Simulation summary

Compound  Symmetry  Case  Theory  Mean atomic volume [Å³ per atom]
Ca2ZnO2Cl2  I4/mmm  under an applied pressure of 15 GPa  r2SCAN  14.2
LuAgTa4O12  P-1  -  PBEsol  13.4
Ru2Co3Si10  R-3m  -  r2SCAN  13.4
PbGeS2  Pmc21  -1% [100] uniaxial strain  rev-vdW-DF2  23.3